DFT results

r2SCAN meta-GGA gives an O atom (bonded to 1 In and 3 Zn; 3.85 Å from the defect) at interstitial H (charge +1; as a hydroxyl; nearest metals Ga at 2.4 Å, Ga at 2.5 Å, In at 2.7 Å, Ga at 2.8 Å and In at 3.5 Å) in amorphous InGaZnO4 of low density (5.53 g/cm³) (remark: not checked against measurements; a learned potential made the glass; without the cell's charged background, about 0.2 eV higher per unit of positive charge; with the core hole its sign may differ) an O 1s binding energy shift in the initial-state approximation, relative to the O mean in the pristine film of 0.12 eV and an O 1s binding energy shift in the initial-state approximation, relative to the same atom without the defect of 0.04 eV.